Simulation summary

crystal	space group	case	theory	remark	result
amorphous InGaZnO4 with a low mass density of 5.24 g cm⁻³	-	Zn atom (neighbours O at 1.89, 1.90 and 1.99 Å; nearest metal In at 3.30 Å; 2.07 Å from the defect) at an O vacancy (charge +2; the missing O was bonded to 1 Ga and 2 Zn; nearest metals Zn at 2.1 Å, Zn at 3.1 Å, Zn at 3.3 Å, Zn at 3.4 Å and In at 3.4 Å)	HSE06 ΔSCF on r2SCAN geometries	not checked against measurements; a learned potential made the glass; includes a lasting rearrangement of the glass; without the cell's charged background, about 0.2 eV higher per unit of positive charge	core-level Zn 2p binding-energy shift (relative to its element's mean in the defect-free film) 1.35 eV
wurtzite ZnO	P63mc	N on O's site, charge -1, atom: Zn with 1 N at 1.91 Å and 3 O at 2.01 to 2.02 Å, 1.9 Å from the defect	r2SCAN ΔSCF	such values missed their lab check, which had only other elements	core-level Zn 2p binding-energy shift (relative to the perfect crystal) -0.97 eV; initial-state part of the Zn 2p shift (relative to the perfect crystal) -0.67 eV; final-state (screening) part of the Zn 2p shift (relative to the perfect crystal) -0.30 eV
amorphous indium zinc oxide with an atomic In:Zn ratio of 1:1	-	Zn atom (with a share of the trapped electrons; neighbours O at 1.98, 2.06 and 2.10 Å; nearest metal Zn at 2.62 Å; 4.12 Å from the defect) at interstitial H (charge -1; as a hydroxyl; nearest metals Zn at 2.0 Å, In at 2.4 Å, In at 2.7 Å, In at 2.7 Å and In at 3.0 Å)	r2SCAN ΔSCF	not checked against measurements; a learned potential made the glass; metals trap two of the electrons, and in HSE06 such forms are almost never as stable as charge +1; without the cell's charged background, about 0.2 eV higher per unit of positive charge	core-level Zn 2p binding-energy shift (relative to its element's mean in the defect-free film) 0.16 eV
amorphous In-Ga-Zn oxide (In:Ga:Zn = 2:1:3)	-	Zn atom (neighbours O at 1.92 and 1.92 Å; H at 1.55 Å; nearest metal Zn at 2.90 Å; 1.55 Å from the defect) at an O vacancy holding two H (charge 0; as two H on metals; the missing O was bonded to 1 In and 2 Zn; nearest metals Zn at 2.2 Å, In at 2.2 Å, Zn at 2.4 Å, In at 2.9 Å and Zn at 3.2 Å)	HSE06 ΔSCF on r2SCAN geometries	not checked against measurements; a learned potential made the glass	core-level Zn 2p binding-energy shift (relative to its element's mean in the defect-free film) 1.04 eV
a-SiO2/a-InGaZnO4 stack	-	Zn atom (bonded to 1 H at 1.90 Å and 3 O at 1.91 to 1.99 Å; bonded to the added H; 1.1 Å into the amorphous InGaZnO4 from the interface) at an O vacancy with added H (charge +1; 0.4 Å into the amorphous SiO2 from the interface) in a stack	r2SCAN ΔSCF on HSE06 geometries	atoms' shifts narrowly missed their lab check; one small model of the interface	core-level Zn 2p binding-energy shift (relative to the mean line inside the amorphous InGaZnO4 without the defect) 0.66 eV
amorphous indium zinc oxide with an atomic In:Zn ratio of 1:2	-	nearest metal to an H on metal at an O vacancy holding two H (charge 0)	LAK ΔSCF on r2SCAN geometries	not checked against measurements; a learned potential made the glass	core-level Zn 2p binding-energy shift (relative to its element's mean in the defect-free film, mean over 4 sites where that is Zn) 0.01 eV; core-level Zn 2p binding-energy shift (relative to its element's mean in the defect-free film, lowest of 4 sites where that is Zn) -0.24 eV; core-level Zn 2p binding-energy shift (relative to its element's mean in the defect-free film, highest of 4 sites where that is Zn) 0.25 eV; scatter (1σ) of the core-level Zn 2p binding-energy shift (over 4 sites where that is Zn) 0.20 eV
a-In–Ga–Zn–O with cation ratio In:Ga:Zn = 4:2:3	-	Zn atom (neighbours O at 1.88, 1.96, 1.97 and 2.02 Å; nearest metal Zn at 2.98 Å; 2.59 Å from the defect) at interstitial H (charge +1; as a hydroxyl; nearest metals Zn at 2.4 Å, In at 2.5 Å, Zn at 2.6 Å, In at 2.7 Å and Ga at 3.0 Å)	r2SCAN ΔSCF	not checked against measurements; a learned potential made the glass; without the cell's charged background, about 0.2 eV higher per unit of positive charge	core-level Zn 2p binding-energy shift (relative to its element's mean in the defect-free film) 0.44 eV
amorphous gallium zinc oxide with an atomic Ga:Zn ratio of 5:1	-	Zn atom (neighbours O at 1.94, 2.01, 2.06, 2.10 and 2.22 Å; nearest metal Zn at 2.79 Å; 2.58 Å from the defect) at interstitial H (charge +1; as a hydroxyl; nearest metals Ga at 2.5 Å, Zn at 2.6 Å, Ga at 2.8 Å, Ga at 3.4 Å and Zn at 3.5 Å)	LAK ΔSCF on r2SCAN geometries	not checked against measurements; a learned potential made the glass; includes a lasting rearrangement of the glass; without the cell's charged background, about 0.2 eV higher per unit of positive charge	core-level Zn 2p binding-energy shift (relative to its element's mean in the defect-free film) -0.18 eV